Calculated properties

When Li2Ce4N4S3 (R3m) (species: H2O) is calculated with r²SCAN+rVV10, the energy release (−ΔE) on reactive uptake of H<sub>2</sub>O is 2.02 eV per molecule and the relative mass taken up as H<sub>2</sub>O in the first step is 5.0 %.